DFT results

At the DFT (LDA) level, ordered Na0.5K0.5Cl(11-20) surface in R-3m, no. 166 (8.5-Å-thick slab) shows a calculated VBM–CBM gap of 4.17 eV.